silicon (Fd3̄m, cubic), cleavage through a sheet of P on Si sites in the (111) plane, P coverage 1.95 atoms nm⁻² or 1 per 4 primitive 1×1 cells, no net cell charge, cleavage through a 2.36 Å interlayer gap by HSE06 on r²SCAN geometries (remark: not checked against measurements; may depend on the slab's thickness; less certain, as the guest may lift the face's reconstruction) → change in the relaxed work of separation per P atom (its segregation energy from the crystal to the new surface, negative if it embrittles) -1.50 eV, relative change in the relaxed work of separation (from the pure crystal's) -15.4 %, relaxed work of separation (both faces together) 2.59 J/m²
aluminum (Fm3̄m, cubic), cleavage through a sheet of P on Al sites in the (111) plane, P coverage 3.63 atoms nm⁻² or 1 per 4 primitive 1×1 cells, no net cell charge, cleavage through a 2.30 Å interlayer gap by PBEsol on rescaled r²SCAN geometries (remark: the same calculation in r2SCAN missed its lab check) → change in the relaxed work of separation per P atom (its segregation energy from the crystal to the new surface, negative if it embrittles) -0.60 eV, relative change in the relaxed work of separation (from the pure crystal's) -17.5 %